{"formula": "a single Mn adatom on monolayer h-BN under 1.5% of biaxial tension", "xc": "GGA-PBEsol", "remark": "the same calculation in r2SCAN+rVV10 missed its lab check on metal adatoms; a closer site of lower spin may have been missed", "adsorption energy from the free atom (negative if bound) [eV]": -0.084}
{"formula": "CaF2", "sg": "Fm-3m", "case": "Ta_i diffusion, path: the lowest for long-range travel, charge +2", "xc": "r²SCAN", "remark": "the supercell may bias an open shell's anisotropy; not checked against measurements", "slope of the migration barrier with tensile biaxial strain in the (001) plane (minimum over orientations) [meV/%]": -145, "slope of the migration barrier with tensile biaxial strain in the (001) plane (maximum over orientations) [meV/%]": -33, "slope of the migration barrier with tensile strain under uniaxial stress along [110] (minimum over orientations) [meV/%]": -72, "slope of the migration barrier with tensile strain under uniaxial stress along [110] (maximum over orientations) [meV/%]": 32}